The V_Ti–S complex in titanium monosilicide (Pnma) was studied in r2SCAN (remark: not checked against measurements), where its base-10 logarithm of the number of vacancies per host atom needed to bind half of the sulfur atoms at 100 °C equals -41.6, its base-10 logarithm of the number of vacancies per host atom needed to bind half of the sulfur atoms at 400 °C equals -23.3 and its base-10 logarithm of the number of vacancies per host atom needed to bind half of the sulfur atoms at 800 °C equals -14.8.
Within r2SCAN+rVV10 on rescaled r2SCAN geometries, the V_Si–S complex in tungsten disilicide (I4/mmm) (remark: not checked against measurements) is found to have a base-10 logarithm of the number of vacancies per host atom needed to bind half of the sulfur atoms at 100 °C of -97.8, a base-10 logarithm of the number of vacancies per host atom needed to bind half of the sulfur atoms at 400 °C of -54.4 and a base-10 logarithm of the number of vacancies per host atom needed to bind half of the sulfur atoms at 800 °C of -34.3.